Calculated properties

Calculations on CrAu8 [No. 139] with DFT-r2SCAN yield a mean imaginary part of the interband dielectric function from 800 to 2500 nm of 46.
Calculations on Sr2Pt2Cd [Immm] with DFT-r2SCAN yield a volume-normalized absorption cross section of a small nanosphere in water (400–700 nm) of 21 μm²/μm³ and a volume-normalized absorption cross section of a small nanosphere in water (700–1350 nm) of 10 μm²/μm³.
With r²SCAN+U+rVV10, we obtain for RbCuFe2Cl8 [No. 12] a volume per atom of 26 Å^3/atom.
Calculations on Ca2Ir5Ga4 [No. 69] with DFT-r2SCAN yield a plasma frequency of 3.19 eV, a vF,rms of 3.32 ×10⁵ m/s, a ρ0 × λ of 19.2 ×10⁻¹⁶ Ω m², a lowest Drude plasma frequency of 1.86 eV, a ħω_p (max) of 4.56 eV and a resistivity–mean free path product along the best axis of 10.9 ×10⁻¹⁶ Ω m².